When tungsten monocarbide in P6̄m2, #187 (WC-type crystal, [1̄21̄0] shear loading on (101̄1), cell otherwise free to relax) is calculated with r2SCAN, the frequency of the softest non-translational phonon mode in a small supercell under 17.5% shear strain (negative values denote imaginary modes) is 3.62 THz.

When stannic oxide in P4₂/mnm, #136 (rutile-type lattice, shear plane (001), shear direction [010], with relaxation of all other stresses) is calculated with r2SCAN, the frequency of the softest non-translational phonon mode in a small supercell under 35% shear strain (negative values denote imaginary modes) is 2.43 THz.

We ran r2SCAN on pentatungsten trisilicide in I4/mcm, #140 (W₅Si₃-type crystal, [110] tensile test, cell otherwise free to relax) and found that its softest optical mode frequency at Γ, 7.5% tensile strain, imaginary values negative is 2.32 THz and its softest optical mode frequency at Γ, 10% tensile strain, imaginary values negative is 1.66 THz.

We ran r2SCAN on dinickel silicide in Pnma, #62 (Co₂Si structure with b < a < c, sheared on the (010) plane in the [100] direction, remaining stresses relaxed to zero) and found that its lowest Γ-point optical mode frequency at a shear strain of 12.2% (imaginary frequencies given as negative) is 2.53 THz.

We ran r2SCAN on strontium difluoride in Fm3̄m, #225 (C1 (fluorite) structure, fully relaxed tensile deformation in the [100] direction) and found that its minimum phonon frequency over q-points commensurate with a small supercell at a tensile strain of 10% (excluding acoustic modes at Γ, imaginary given as negative) is 2.61 THz and its minimum phonon frequency over q-points commensurate with a small supercell at a tensile strain of 15% (excluding acoustic modes at Γ, imaginary given as negative) is 0.98 THz.

We ran r2SCAN on titanium disilicide in Cmcm, #63 (C49 structure, axes a < c < b, uniaxial tension along [001], other stresses relaxed) (remark: past the first instability in r2SCAN) and found that its minimum phonon frequency over q-points commensurate with a small supercell at a tensile strain of 15% (excluding acoustic modes at Γ, imaginary given as negative) is -0.58 THz and its minimum phonon frequency over q-points commensurate with a small supercell at a tensile strain of 17.5% (excluding acoustic modes at Γ, imaginary given as negative) is -3.08 THz.

We ran r2SCAN on cobalt monoaluminide in Pm3̄m, #221 (sheared along [1̄1̄1] on (123), cell otherwise free to relax) and found that its frequency of the softest non-translational phonon mode in a small supercell under 21% shear strain (negative values denote imaginary modes) is 3.03 THz.

When ruthenium metal in Fm3̄m, #225 (compression ∥ [100], all other σ_ij = 0) is calculated with r2SCAN (remark: run without spin, though a magnetic state lies lower at the highest stress; past the first instability in r2SCAN), the lowest vibrational frequency of a small supercell strained 10% in compression (rigid translations removed, imaginary shown as negative) is -2.48 THz, the lowest vibrational frequency of a small supercell strained 12% in compression (rigid translations removed, imaginary shown as negative) is -4.05 THz and the lowest vibrational frequency of a small supercell strained 14% in compression (rigid translations removed, imaginary shown as negative) is -5.50 THz.

When Al3Sc in Pm-3m (L12 structure, under a constant hydrostatic tension of 2 GPa, in shear on (111) along [11-2], other stresses relaxed, stress and strain counted from the hydrostatic state) is calculated with r2SCAN, the frequency of the softest non-translational phonon mode in a small supercell under 17.5% shear strain (negative values denote imaginary modes) is 1.34 THz.

We ran r2SCAN on ruthenium monosilicide in Pm3̄m, #221 (sheared along [100] on (001), cell otherwise free to relax) and found that its frequency of the softest non-translational phonon mode in a small supercell under 10.5% shear strain (negative values denote imaginary modes) is 1.17 THz.

When copper dialuminide in I4/mcm, #140 (C16 phase, under uniaxial tensile stress along [001]) is calculated with r2SCAN, the minimum phonon frequency over q-points commensurate with a small supercell at a tensile strain of 5.6% (excluding acoustic modes at Γ, imaginary given as negative) is 3.15 THz.

We ran r2SCAN on Al₃Pd₂ in P3̄m1, #164 (D5₁₃, shear plane (101̄1), shear direction [1̄21̄0], other five stress components held at zero) (remark: the indices depend on the axes' setting, which may be turned 180° about c from the usual one; past the first instability in r2SCAN) and found that its frequency of the softest non-translational phonon mode in a small supercell under 24.5% shear strain (negative values denote imaginary modes) is -0.81 THz.

We ran r2SCAN on germanium(IV) nitride in P6₃/m, #176 (β-Si₃N₄ structure, (0001)[1̄21̄0] shear, other stress components relaxed) and found that its lowest Γ-point optical mode frequency at a shear strain of 24.5% (imaginary frequencies given as negative) is 2.71 THz.